Computed values

r2SCAN gives RuO2H (P21) a bulk modulus of 214 GPa.
PBEsol gives the rhombohedral Ge2Te3 (11-26) surface (#166) a work function of 4.83 eV.
r2SCAN gives rhombohedral SnTiO3 (#160) an electronic permittivity by r2SCAN of 6.80.
r2SCAN gives Sc2MgB2O2 (R-3m) a volume of 10.2 Å³/atom.
r²SCAN+rVV10 gives the orthorhombic Hg2Er5Te2 (100) surface (#64) a surface energy of 0.65 J/m2.
r²SCAN+rVV10 predicts that the rhombohedral SnCd3Hg3TlSb3Se12 (02-21) surface (#146) has a surface energy of 0.45 J/m2.
PBEsol gives monoclinic osmium disilicide (OsSi2) (#12) a bulk modulus of 219 GPa.
r²SCAN+rVV10 predicts that monoclinic TlK2P7 (#9) has a volume of 26.6 Å³/atom.
r²SCAN+rVV10 gives Na3Te2Br (R-3c) a bulk modulus of 22 GPa.
r2SCAN gives cubic Sc7YO7 (#216) a density of 4.68 g/cm³, an energy above competing phases of 106 meV/atom, a cohesive energy of 6.38 eV/atom and a states at Fermi level of 0.57 per eV per atom.
Meep, on r²SCAN with the gap of HSE06 gives RhIr3Sb4Se4 (R3) a wire-grid extinction ratio at 365 nm of 61.9 dB and a wire-grid transmittance at 365 nm of 57 %.
r2SCAN predicts that the (211) surface of CsCu3S3 (Pm-3n) has a work function of 4.64 eV.
r2SCAN predicts that cubic Rh2CdS4 (#227) has a density of 5.59 g/cm³, an energy above competing phases of -7 meV/atom and a cohesive energy of 4.08 eV/atom.
r2SCAN gives the orthorhombic AlMgYB6 (012) surface (#51) a surface energy of 2.06 J/m2.
r2SCAN predicts that orthorhombic Hf2ZnS4 (#51) (without spin polarization) has a volume of 20.1 Å³/atom.
r2SCAN predicts that orthorhombic BeHf2Si (#38) has a density of 10.06 g/cm³, an energy above competing phases of 6 meV/atom, a cohesive energy of 5.94 eV/atom and a states at Fermi level of 0.48 per eV per atom.
r2SCAN gives rock-salt lead selenide a density of 8.06 g/cm³, an energy above competing phases of -370 meV/atom and a cohesive energy of 3.35 eV/atom. In the lab, it shows a density of 8.27 g/cm³ (theoretical (fully dense) density) and a cohesive energy of 523 kJ/mol, or 2.71 eV per atom (heats of formation).
r2SCAN gives tetragonal scandium tantalate (ScTaO4) (#119) a net magnetic moment of 0.00 μB/atom.
PBEsol, with the gap widened to HSE06's gives InGa3Se4 (P3m1) (carriers: holes) an electronic permittivity with the gap widened to HSE06's of 6.7 and a static permittivity with the gap widened to HSE06's of 9.0.
r²SCAN+U predicts that SmCuO2 (R-3m) (temperature: 300) has a lattice thermal conductivity along c at 300 K by the Boltzmann equation in r2SCAN+U of 14.42 W/(m K) and a rise in the lattice thermal conductivity in r2SCAN+U at 300 K with one isotope of each element of 4.2 %.
r2SCAN predicts that monoclinic Zn3TlRbO4 (#5) has a formation energy of -1.39 eV/atom.
r2SCAN predicts that RbSc2TaO6 (R-3) (gap: HSE06, wavelength: 589, thickness: 500) has a calculated Kane energy of the transition across the least direct gap of 0.00 eV.
r²SCAN+U predicts that trigonal Ti4Ni15O24 (#164) has a calculated band gap of 1.69 eV.
r2SCAN gives trigonal TcTi6Zr2 (#162) a net magnetic moment of 0.00 μB/atom.
the RPA on the rivals' mixture (on r²SCAN's orbitals) gives monoclinic SnPt3O8 (#10) an energy above the rivals' mixture by the RPA of 35 meV per atom.
r²SCAN+rVV10 gives the (10-12) surface of Ba3Sr3Ag4Te14 (P63/m) a surface energy of 0.43 J/m2.
r2SCAN predicts that tetragonal Al4RhRu (#123) has a shear modulus of 100 GPa and a Young's modulus of 253 GPa.
HSE06 predicts that orthorhombic AlBa3O4F (#62) has a calculated least direct gap of 4.93 eV.
Boltzmann equation in r²SCAN+U, with Ga's mass set to 27 gives hexagonal MoGaO3 (#194) (temperature: 300, grain: 20, mass of: Ga, mass: 27.0) (remark: without scattering by spins) a mean lattice thermal conductivity at 300 K by the Boltzmann equation in r2SCAN+U, with one element's mass changed of 51.08 W/(m K), a lattice thermal conductivity in its best direction at 300 K by the Boltzmann equation in r2SCAN+U, with one element's mass changed of 56.81 W/(m K), a lattice thermal conductivity in its worst direction at 300 K by the Boltzmann equation in r2SCAN+U, with one element's mass changed of 39.62 W/(m K), a ratio of the best direction's lattice thermal conductivity to the worst's at 300 K by the Boltzmann equation in r2SCAN+U, with one element's mass changed of 1.43, a mean lattice thermal conductivity with one isotope of each element at 300 K by the Boltzmann equation in r2SCAN+U, with one element's mass changed of 54.03 W/(m K) and a lattice thermal conductivity along a at 300 K by the Boltzmann equation in r2SCAN+U, with one element's mass changed of 56.81 W/(m K).
r²SCAN+U predicts that orthorhombic VMgLiO4 (#74) has a shear modulus of 72 GPa and a Young's modulus of 181 GPa.
r2SCAN predicts that ReAlGe (I4mm) has a bulk modulus of 207 GPa.
HSE06 predicts that cubic IrLaTe (#216) has a calculated least direct gap of 0.35 eV.